Calculated properties

SrMgPdZn [R3m] was studied in MACE-MPA-0 (machine-learned potential), where its formation energy per atom equals -0.45 eV per atom. Within mTASK, HfPt2Se5Te [Cm] is found to have a theoretical smallest valence-to-conduction band gap at the same k-point of 1.229 eV. SrBeSbH [P3m1] was studied in r²SCAN+rVV10, where its theoretical VBM–CBM gap equals 1.70 eV. Within LDA, Sn₂In₂STe₄ [P3̄m1] is found to have a mean atomic volume of 28.5 Å3/atom. Zr₂RuGe [P2₁/m] (on the lattice of Zr2CoGe) was studied in GGA-PBEsol (remark: without LO-TO splitting), where its top zone-centre optical mode equals 262 cm-1. Within GGA-PBEsol, InGaAl₂P₄ [P4̄2m] (+2.4% uniaxial strain along [001]) (remark: without LO-TO splitting) is found to have a top zone-centre optical mode of 418 cm-1. Within r²SCAN, K2NiF4-type Ca₂SiO₄ (+2% biaxial strain in the (100) plane, other dimensions held) is found to have a static k value of 17.5. Within HSE, Ag₂Cu₄AsPS₈ [Pm] is found to have a max. Γ phonon freq. (computed cell) of 518.7 cm-1 and a mixing enthalpy with respect to Pmn21 AgCu₂PS₄ and Pmn21 AgCu₂AsS₄ of 1.333 meV per atom. Within HSE12, YTiHfIr2 [I-4m2] is found to have a theoretical VBM–CBM gap of 0.00 eV. Within HSE, Mn₂HgSeTe₂ [Cm] (remark: not the ground state; without LO-TO splitting) is found to have a top zone-centre optical mode of 206 cm-1. MnAlF5 [Immm] (+2.4% biaxial strain in the (100) plane) was studied in HSE, where its a-axis length equals 3.560 Å, its cell length b equals 6.457 Å, its lattice constant c equals 7.775 Å, its crystal density equals 3.287 g cm⁻³, its avg. NN distance r_NN equals 1.852 Å and its d_min(F–first shell) equals 1.780 Å. As measured, unstrained MnAlF5 (Ama2) has a density of 3.52 g/cm³ (pycnometry). LaCo₃Pd₂ [Cmmm] (-1% uniaxial strain along [010]) was studied in MACE-MPA-0 (machine-learned potential), where its wavenumber of the lowest-lying optical phonon at the Brillouin zone centre (negative if imaginary) equals 76.12 cm-1. Within HSE, HfOs₄Pt [F4̄3m] is found to have a mean atomic volume of 15.8 Å3/atom. Au₂TiF₆ [P3̄1m] was studied in r²SCAN, where its wavenumber of the lowest-lying optical phonon at the Brillouin zone centre (negative if imaginary) equals -26.52 cm-1. Within GFN1-xTB (tight binding), In₂Al₃P₂As₃ [R3m] is found to have a wavenumber of the lowest-lying optical phonon at the Brillouin zone centre (negative if imaginary) of 11.43 cm-1. AuSO₄ [I4̄] was studied in vdW-DF-cx+U, where its mean density of states in a window of roughly ±0.2 eV centred on E_F equals 0.684 states/eV per atom.